Simulation summary

According to DD-RSH-CAM, Ge on the In site in ordered In<sub>0.25</sub>Al<sub>0.75</sub>P [P-43m] (atomically ordered alloy) (remark: a further charge may be stable; this method missed its lab check) has a most positive stable charge state of 1 e and a lower limit of the stable charge states of 0.00 e.
At the r²SCAN with HSE06 band edges level, B on the Si site in zircon-type ZrSiO<sub>4</sub> (remark: this method missed its lab check) shows a most positive stable charge state of 1 e and a lower limit of the stable charge states of -1 e.
At the HSE06 level, a B interstitial in ordered Mg<sub>0.125</sub>Zn<sub>0.875</sub>Se [F-43m] (atomically ordered alloy) (remark: a lower state may be missing; the guest may have taken a host atom's site; this method missed its lab check) shows a most positive stable charge state of 3 e.
At the r²SCAN with HSE06 band edges level, Ca on Ge's site in rutile GeO2 [P42/mnm] (remark: a further charge may be stable) shows a most positive stable charge state of 0.00 e and a lower limit of the stable charge states of -2 e.